{"formula": "bare (0001)-oriented ruthenium surface", "case": "surface Ru atom (bonded to H and 9 Ru; level with the adsorbate-free surface's top heavy atom) beside intact adsorbed SiH2(NHtBu)2, adsorbate coverage of 0.63 per nm²", "xc": "r2SCAN on r2SCAN+rVV10 geometries", "remark": "at best metastable, as a reacted form is lower", "Ru Bader charge (ground state) [e]": -0.02, "atoms-in-molecules (AIM) charge on Ru with the core vacancy present and its charge counted [e]": -0.28}